full-Heusler MnRu2Sn by HSE06 (remark: not the ground state) → net magnetic moment μ 0.8 μB/atom
ZrCo2Al intermetallic in #221 by rev-vdW-DF2 → net magnetic moment μ 0.3 μB/atom [experiment: ZrCo2Al (L2_1, Fm-3m): saturation moment per atom = 0.152 μB]
CeTeCl, (001) slab, about 8 Å thick by LDA → net magnetic moment μ 0.3 μB/atom
praseodymium orthoarsenate (PrAsO4) in #88 by HSE06 → net magnetic moment μ 0.3 μB/atom
Pd2Ni intermetallic in #139 by LDA → net magnetic moment μ 0.5 μB/atom
MoFePtNi intermetallic in #119 by AM05 → net magnetic moment μ 0.5 μB/atom
Co4Pd3 intermetallic in #71, (100) face, 3.9 Å film by PBEsol → net magnetic moment μ 1.2 μB/atom
MnFe7 intermetallic in #65, (100) face, 4.2 Å film by r²SCAN → net magnetic moment μ 3.1 μB/atom
CoNi2Ir intermetallic in #123 by r²SCAN → net magnetic moment μ 1.2 μB/atom
strontium ruthenium iron oxide (SrRuFeO6) in #149 by WC (remark: doubtful) → net magnetic moment μ 0.0 μB/atom
LuVO3 perovskite by vdW-DF2 → net magnetic moment μ 0.4 μB/atom
V4Pd5 intermetallic, (001) slab, about 7 Å thick, with Ni for the outermost Pd by r²SCAN → net magnetic moment μ 0.5 μB/atom